Calculated properties

HSE12s predicts that MgHf3N4 [Pm-3m] has a cell volume per atom of 11.2 Å3/atom.
PET-OMat-S (machine-learned potential) gives Zr3As [Pm-3n, No. 223] a formation energy of -0.43 eV per atom.
GGA-PBEsol predicts that RbK3Na4S4 [I4mm, No. 107] has a cell volume per atom of 25.8 Å3/atom.
GGA-PBEsol gives Mo2SSe2Te [R3m, No. 160] (+1.2% biaxial strain parallel to (0001)) a theoretical min. direct gap of 0.584 eV.
rSCAN gives NbCoSi [F-43m, No. 216] (+1.5% strain applied along the [111] axis) an E_strain of 2.791 meV atom⁻¹ and a uniaxial stress (tension positive) of 4.264 GPa.
HSE06 gives TlSiO3 [P-31m, No. 162] a formation energy of -1.43 eV per atom.
WC predicts that indium orthoniobate (InNbO4) [F-43m, No. 216] has a lowest optical-branch frequency at the BZ center (negative for an imaginary mode) of -38.59 cm^-1.
SevenNet-0 (machine-learned potential) gives Ba4C3F [Pm-3m] (remark: without LO-TO splitting) a maximum zone-center phonon frequency (no LO-TO splitting) of 219 cm^-1.